DFT results

## unsupported 4-cation-layer (100) slab cleaved from ferroelectric o-ZrO2 (Pca21), polar axis [001], H2O-covered surfaces (2 H2O/26 Å² each)
r2SCAN+rVV10 results
remark: not checked against measurements
ECoN in cation layer 1 from the surface (mean of both sides): 6.4
ECoN in cation layer 2 from the surface (mean of both sides): 6.6

## unsupported 6-cation-layer (100) slab cleaved from ferroelectric o-HfO2 (Pca21), c as polar axis, peroxo groups on both surfaces from 1 additional O per 25 Å² on each
r2SCAN+rVV10 results
remark: not checked against measurements
ECoN in cation layer 1 from the surface (mean of both sides): 5.9
ECoN in cation layer 2 from the surface (mean of both sides): 6.4
ECoN in cation layer 3 from the surface (mean of both sides): 6.6